Simulation summary

When RuUSb2 (P4/nmm, tetragonal) is calculated with PBEsol+SOC (remark: doubtful), the net moment is 0.1 μB/atom.
When La3LuIn4 (P4/mmm) is calculated with WC, the calculated band gap is 0.0 eV.
When Ge4Si3C (R3m) (-3% biaxial strain in the (11-20) plane) is calculated with PET-OMat-S (machine-learned potential), the energy relative to the unstrained cell is 20.15 meV/atom and the mean in-plane stress, positive in tension is -5.667 GPa.
We ran DFT-LDA on Zn3CdSe2Te2 (R3m, rhombohedral) and found that its hole mass (harmonic mean over directions) is 0.164 m_e.
When Zr3Mo13 (Amm2) is calculated with HSE06 hybrid DFT, the calculated band gap is 0.0 eV.
We ran SevenNet-l3i5+D3(BJ) (machine-learned potential) on AlYN2 (C2/m, monoclinic) (remark: without LO-TO splitting) and found that its top optical phonon is 665 cm-1.
We ran AM05 on BiBaSe2F (P4/nmm, tetragonal) (+1.5% strain applied along the [110] axis) (remark: doubtful) and found that its hole mass (harmonic mean over directions) is 1.918 m_e.
When Ni3CaSiGe3O12 (R-3, rhombohedral) is calculated with PBE0, the largest spin moment on one atom is 1.734 μB.
We ran optPBE-vdW on γ-palladium chloride and found that its calculated band gap is 0.5 eV.
We ran r2SCAN meta-GGA on calcium pyrotantalate (Ca2Ta2O7) (P2_1, monoclinic) and found that its mean distance from the Ta site to its 6 nearest neighbours is 2.000 Å.
We ran r²SCAN+D3(BJ)-ATM+SOC on C14H4I6N4 (P-1) and found that its calculated band gap is 1.4 eV.
We ran GW (G0W0 from r²SCAN) on carbon ditelluride (CTe2) (Pbcn, orthorhombic) (under an applied pressure of 1.5 GPa) and found that its calculated smallest direct gap is 1.369 eV.